Calculated properties

r2SCAN run on trigonal LiTlHgF6 (P-31c) finished: zz component of the Li electric-field-gradient tensor in its principal axis system = -0.032 ×10²¹ V/m², electric field gradient asymmetry η at the lithium nucleus = 0.00, size of the Li NMR quadrupolar coupling C_Q = 0.030 MHz, highest NQR transition frequency for Li = 0.015 MHz, zz component of the Tl electric-field-gradient tensor in its principal axis system = 13.5 ×10²¹ V/m², electric field gradient asymmetry η at the thallium nucleus = 0.00
r2SCAN+U run on Mg14CoFeO16 (P4/mmm) finished: zz component of the Co electric-field-gradient tensor in its principal axis system = 10.8 ×10²¹ V/m², electric field gradient asymmetry η at the cobalt nucleus = 0.07, size of the Co NMR quadrupolar coupling C_Q = 109 MHz, highest NQR transition frequency for Co = 23.4 MHz, zz component of the Fe electric-field-gradient tensor in its principal axis system = 18.9 ×10²¹ V/m², electric field gradient asymmetry η at the iron nucleus = 0.00
r2SCAN run on orthorhombic Ag2ThF6 (Immm) finished: zz component of the Ag electric-field-gradient tensor in its principal axis system = -1.17 ×10²¹ V/m², electric field gradient asymmetry η at the silver nucleus = 0.69, zz component of the Th electric-field-gradient tensor in its principal axis system = -18.9 ×10²¹ V/m², electric field gradient asymmetry η at the thorium nucleus = 0.89, size of the Th NMR quadrupolar coupling C_Q = 1421 MHz, highest NQR transition frequency for Th = 382 MHz
r2SCAN+rVV10 run on monoclinic RbSrZnBr5 (C2/c) finished: zz component of the Rb electric-field-gradient tensor in its principal axis system = 4.03 ×10²¹ V/m², electric field gradient asymmetry η at the rubidium nucleus = 0.64, size of the Rb NMR quadrupolar coupling C_Q = 13.0 MHz, highest NQR transition frequency for Rb = 6.93 MHz, zz component of the Sr electric-field-gradient tensor in its principal axis system = -6.27 ×10²¹ V/m², electric field gradient asymmetry η at the strontium nucleus = 0.22
r2SCAN run on rhombohedral Mg2RhCu3 (R-3m) finished: zz component of the Mg electric-field-gradient tensor in its principal axis system = 1.16 ×10²¹ V/m², electric field gradient asymmetry η at the magnesium nucleus = 0.00, size of the Mg NMR quadrupolar coupling C_Q = 5.60 MHz, highest NQR transition frequency for Mg = 1.68 MHz, zz component of the Rh electric-field-gradient tensor in its principal axis system = -11.3 ×10²¹ V/m², electric field gradient asymmetry η at the rhodium nucleus = 0.00
r2SCAN run on tetragonal Cu8Zn (I4/mmm) finished: zz component of the Zn electric-field-gradient tensor in its principal axis system = -0.10 ×10²¹ V/m², electric field gradient asymmetry η at the zinc nucleus = 0.00, size of the Zn NMR quadrupolar coupling C_Q = 0.296 MHz, highest NQR transition frequency for Zn = 0.089 MHz
r2SCAN+U run on hexagonal SrNiO3 (P63/mmc) finished: zz component of the Sr electric-field-gradient tensor in its principal axis system = 8.12 ×10²¹ V/m², electric field gradient asymmetry η at the strontium nucleus = 0.00, size of the Sr NMR quadrupolar coupling C_Q = 59.9 MHz, highest NQR transition frequency for Sr = 9.99 MHz, zz component of the Ni electric-field-gradient tensor in its principal axis system = 1.45 ×10²¹ V/m², electric field gradient asymmetry η at the nickel nucleus = 0.00
r2SCAN run on monoclinic Ca8Ir2In (C2) finished: zz component of the In electric-field-gradient tensor in its principal axis system = 5.57 ×10²¹ V/m², electric field gradient asymmetry η at the indium nucleus = 0.15, size of the In NMR quadrupolar coupling C_Q = 104 MHz, highest NQR transition frequency for In = 17.3 MHz
r2SCAN run on CaScIr (P4/nmm) finished: zz component of the Ca electric-field-gradient tensor in its principal axis system = 0.12 ×10²¹ V/m², electric field gradient asymmetry η at the calcium nucleus = 0.00, size of the Ca NMR quadrupolar coupling C_Q = 0.116 MHz, highest NQR transition frequency for Ca = 0.025 MHz, zz component of the Sc electric-field-gradient tensor in its principal axis system = 0.67 ×10²¹ V/m², electric field gradient asymmetry η at the scandium nucleus = 0.00
r2SCAN+rVV10 run on orthorhombic CaVSb3 (Pbcm) finished: zz component of the Ca electric-field-gradient tensor in its principal axis system = -0.66 ×10²¹ V/m², electric field gradient asymmetry η at the calcium nucleus = 0.06, size of the Ca NMR quadrupolar coupling C_Q = 0.654 MHz, highest NQR transition frequency for Ca = 0.140 MHz, zz component of the V electric-field-gradient tensor in its principal axis system = 1.22 ×10²¹ V/m², electric field gradient asymmetry η at the vanadium nucleus = 0.08
r2SCAN+U+rVV10 run on trigonal KSnVCl6 (P312) finished: zz component of the V electric-field-gradient tensor in its principal axis system = 6.88 ×10²¹ V/m², electric field gradient asymmetry η at the vanadium nucleus = 0.00, size of the V NMR quadrupolar coupling C_Q = 8.65 MHz, highest NQR transition frequency for V = 1.85 MHz, zz component of the Cl electric-field-gradient tensor in its principal axis system = -8.10 ×10²¹ V/m², electric field gradient asymmetry η at the chlorine nucleus = 0.72
r2SCAN+rVV10 run on Ca4PtBiO (I4mm) finished: zz component of the Bi electric-field-gradient tensor in its principal axis system = 4.87 ×10²¹ V/m², electric field gradient asymmetry η at the bismuth nucleus = 0.00, size of the Bi NMR quadrupolar coupling C_Q = 49.7 MHz, highest NQR transition frequency for Bi = 8.29 MHz, zz component of the O electric-field-gradient tensor in its principal axis system = 1.93 ×10²¹ V/m², electric field gradient asymmetry η at the oxygen nucleus = 0.00
r2SCAN+U run on orthorhombic LiCd2CrF8 (Cmmm) finished: zz component of the Li electric-field-gradient tensor in its principal axis system = -0.24 ×10²¹ V/m², electric field gradient asymmetry η at the lithium nucleus = 0.56, size of the Li NMR quadrupolar coupling C_Q = 0.237 MHz, highest NQR transition frequency for Li = 0.124 MHz, zz component of the Cd electric-field-gradient tensor in its principal axis system = -2.74 ×10²¹ V/m², electric field gradient asymmetry η at the cadmium nucleus = 0.30
r2SCAN run on orthorhombic YCoSi3 (Cmmm) finished: zz component of the Y electric-field-gradient tensor in its principal axis system = 3.27 ×10²¹ V/m², electric field gradient asymmetry η at the yttrium nucleus = 0.35, zz component of the Co electric-field-gradient tensor in its principal axis system = -4.11 ×10²¹ V/m², electric field gradient asymmetry η at the cobalt nucleus = 0.19, size of the Co NMR quadrupolar coupling C_Q = 41.8 MHz, highest NQR transition frequency for Co = 8.92 MHz
r2SCAN run on monoclinic RhPd5Pt4 (C2/m) finished: zz component of the Rh electric-field-gradient tensor in its principal axis system = -1.29 ×10²¹ V/m², electric field gradient asymmetry η at the rhodium nucleus = 0.13
r2SCAN+rVV10 run on monoclinic C18H19N (C2) finished: zz component of the N electric-field-gradient tensor in its principal axis system = -9.66 ×10²¹ V/m², electric field gradient asymmetry η at the nitrogen nucleus = 0.23, size of the N NMR quadrupolar coupling C_Q = 4.77 MHz, highest NQR transition frequency for N = 3.85 MHz
r2SCAN+rVV10 run on monoclinic InSiTe3 (C2/m) finished: zz component of the In electric-field-gradient tensor in its principal axis system = -1.18 ×10²¹ V/m², electric field gradient asymmetry η at the indium nucleus = 0.19, size of the In NMR quadrupolar coupling C_Q = 22.1 MHz, highest NQR transition frequency for In = 3.67 MHz, zz component of the Si electric-field-gradient tensor in its principal axis system = -2.64 ×10²¹ V/m², electric field gradient asymmetry η at the silicon nucleus = 0.00
r2SCAN run on tetragonal Rh2CrAl (P4/mmm) finished: zz component of the Rh electric-field-gradient tensor in its principal axis system = -1.37 ×10²¹ V/m², electric field gradient asymmetry η at the rhodium nucleus = 0.66, zz component of the Cr electric-field-gradient tensor in its principal axis system = 0.28 ×10²¹ V/m², electric field gradient asymmetry η at the chromium nucleus = 0.00, size of the Cr NMR quadrupolar coupling C_Q = 1.03 MHz, highest NQR transition frequency for Cr = 0.516 MHz
r2SCAN run on Sc3ZrO (P4/mmm) finished: zz component of the Zr electric-field-gradient tensor in its principal axis system = -0.44 ×10²¹ V/m², electric field gradient asymmetry η at the zirconium nucleus = 0.00, size of the Zr NMR quadrupolar coupling C_Q = 1.88 MHz, highest NQR transition frequency for Zr = 0.565 MHz, zz component of the O electric-field-gradient tensor in its principal axis system = -1.40 ×10²¹ V/m², electric field gradient asymmetry η at the oxygen nucleus = 0.00
r2SCAN+rVV10 run on CsRb2OCl (Amm2) finished: zz component of the Cs electric-field-gradient tensor in its principal axis system = -27.6 ×10²¹ V/m², electric field gradient asymmetry η at the cesium nucleus = 0.21, size of the Cs NMR quadrupolar coupling C_Q = 2.29 MHz, highest NQR transition frequency for Cs = 0.488 MHz, zz component of the O electric-field-gradient tensor in its principal axis system = -1.44 ×10²¹ V/m², electric field gradient asymmetry η at the oxygen nucleus = 0.22
r2SCAN run on monoclinic MgAg5Ga6 (C2/m) finished: zz component of the Mg electric-field-gradient tensor in its principal axis system = -1.03 ×10²¹ V/m², electric field gradient asymmetry η at the magnesium nucleus = 0.50, size of the Mg NMR quadrupolar coupling C_Q = 4.97 MHz, highest NQR transition frequency for Mg = 1.43 MHz
r2SCAN+U+rVV10 run on orthorhombic MnBr2Cl (Pnna) finished: zz component of the Mn electric-field-gradient tensor in its principal axis system = 1.69 ×10²¹ V/m², electric field gradient asymmetry η at the manganese nucleus = 0.15, size of the Mn NMR quadrupolar coupling C_Q = 13.5 MHz, highest NQR transition frequency for Mn = 4.02 MHz, zz component of the Br electric-field-gradient tensor in its principal axis system = -30.7 ×10²¹ V/m², electric field gradient asymmetry η at the bromine nucleus = 0.75
r2SCAN run on tetragonal Ta4NiAs (I422) finished: zz component of the Ta electric-field-gradient tensor in its principal axis system = -19.3 ×10²¹ V/m², electric field gradient asymmetry η at the tantalum nucleus = 1, size of the Ta NMR quadrupolar coupling C_Q = 1482 MHz, highest NQR transition frequency for Ta = 284 MHz, zz component of the Ni electric-field-gradient tensor in its principal axis system = 4.64 ×10²¹ V/m², electric field gradient asymmetry η at the nickel nucleus = 0.00
r2SCAN+U run on trigonal BiFePtO6 (P-31c) finished: zz component of the Bi electric-field-gradient tensor in its principal axis system = -6.45 ×10²¹ V/m², electric field gradient asymmetry η at the bismuth nucleus = 0.10, size of the Bi NMR quadrupolar coupling C_Q = 65.9 MHz, highest NQR transition frequency for Bi = 11.0 MHz, zz component of the Fe electric-field-gradient tensor in its principal axis system = 1.00 ×10²¹ V/m², electric field gradient asymmetry η at the iron nucleus = 0.06
r2SCAN+rVV10 run on Rb2Ag2ZrSe4 (C222) finished: zz component of the Rb electric-field-gradient tensor in its principal axis system = -1.42 ×10²¹ V/m², electric field gradient asymmetry η at the rubidium nucleus = 0.90, size of the Rb NMR quadrupolar coupling C_Q = 4.59 MHz, highest NQR transition frequency for Rb = 2.59 MHz, zz component of the Zr electric-field-gradient tensor in its principal axis system = -0.28 ×10²¹ V/m², electric field gradient asymmetry η at the zirconium nucleus = 0.47
r2SCAN run on tetragonal La2Ni3AgAs4 (P-4m2) finished: zz component of the La electric-field-gradient tensor in its principal axis system = -0.66 ×10²¹ V/m², electric field gradient asymmetry η at the lanthanum nucleus = 0.76, size of the La NMR quadrupolar coupling C_Q = 3.30 MHz, highest NQR transition frequency for La = 0.663 MHz, zz component of the Ag electric-field-gradient tensor in its principal axis system = 1.10 ×10²¹ V/m², electric field gradient asymmetry η at the silver nucleus = 0.00
r2SCAN+U run on orthorhombic Cs2MnV2O6Br2 (Cmm2) finished: zz component of the Cs electric-field-gradient tensor in its principal axis system = 4.70 ×10²¹ V/m², electric field gradient asymmetry η at the cesium nucleus = 0.19, size of the Cs NMR quadrupolar coupling C_Q = 0.390 MHz, highest NQR transition frequency for Cs = 0.083 MHz, zz component of the Mn electric-field-gradient tensor in its principal axis system = -8.84 ×10²¹ V/m², electric field gradient asymmetry η at the manganese nucleus = 0.24
r2SCAN run on ErPdPb (P-62m) finished: zz component of the Pb electric-field-gradient tensor in its principal axis system = -21.4 ×10²¹ V/m², electric field gradient asymmetry η at the lead nucleus = 0.43
r2SCAN run on Ba2PdAg2 (C2/m) finished: zz component of the Pd electric-field-gradient tensor in its principal axis system = 7.62 ×10²¹ V/m², electric field gradient asymmetry η at the palladium nucleus = 0.50, size of the Pd NMR quadrupolar coupling C_Q = 122 MHz, highest NQR transition frequency for Pd = 34.9 MHz
r2SCAN run on hexagonal TiPtAl (P-62c) finished: zz component of the Ti electric-field-gradient tensor in its principal axis system = 2.66 ×10²¹ V/m², electric field gradient asymmetry η at the titanium nucleus = 0.78, size of the Ti NMR quadrupolar coupling C_Q = 15.9 MHz, highest NQR transition frequency for Ti = 3.19 MHz, zz component of the Al electric-field-gradient tensor in its principal axis system = 1.44 ×10²¹ V/m², electric field gradient asymmetry η at the aluminum nucleus = 0.03
r2SCAN+rVV10 run on La3SnO (Imm2) finished: zz component of the Sn electric-field-gradient tensor in its principal axis system = -7.57 ×10²¹ V/m², electric field gradient asymmetry η at the tin nucleus = 0.19, zz component of the O electric-field-gradient tensor in its principal axis system = 1.91 ×10²¹ V/m², electric field gradient asymmetry η at the oxygen nucleus = 0.12, size of the O NMR quadrupolar coupling C_Q = 1.18 MHz, highest NQR transition frequency for O = 0.353 MHz
r2SCAN run on monoclinic Cu3AsSeS3 (Cm) finished: zz component of the As electric-field-gradient tensor in its principal axis system = -2.11 ×10²¹ V/m², electric field gradient asymmetry η at the arsenic nucleus = 0.29, size of the As NMR quadrupolar coupling C_Q = 15.9 MHz, highest NQR transition frequency for As = 8.06 MHz, zz component of the Se electric-field-gradient tensor in its principal axis system = 44.6 ×10²¹ V/m², electric field gradient asymmetry η at the selenium nucleus = 0.08